Simulation summary

The initial uptake of RuO4 after the inhibitor acetylacetone (enol) (100 Pa; a full layer wherever it stays) on bare TiN(100) surface relative to an amorphous Si3N4 surface with NH2 and NH densities of 4.3 and 4.3 nm⁻² (partial pressure of the precursor: 10 Pa) was studied in transition-state theory on optB88-vdW//r²SCAN+rVV10 (no better than guessing on published processes) (remark: r2SCAN+rVV10 missed its lab check on sticking probabilities; first steps on ideal surfaces, not a film's selectivity; one patch of a glass that a learned potential made; the limits are for a further step that takes 1 s or no time; the slab has a lower form; this approach missed its lab check on selectivity; uptake on TiN(100) is rough), where its lower bound of log10 of the TiN(100)-to-Si3N4 uptake-rate ratio at 350 °C equals 0.9 and its upper-bound log10 uptake-rate ratio TiN(100)/Si3N4 at 350 °C equals 3.7.